r²SCAN predicts that Sc2Pt2SnSb in P-4m2 has a total magnetic moment per atom of 0.00 μ_B/atom.

r²SCAN gives WCo2Ir in No. 63 a calculated density of 16.27 g/cm³, a formation energy with respect to competing phases of 51 meV atom⁻¹, a cohesive energy of 6.22 eV per atom and a DOS at the Fermi level of 0.48 per eV per atom.

r²SCAN gives Ba2Sr4Y3W6N18 in C2/m a modulus of rigidity of 78 GPa and a Young's modulus of 201 GPa.

r2SCAN+rVV10 gives RaO in No. 216 (face: (0 0 1)) a surface energy of the most stable (001) termination of 0.76 J/m².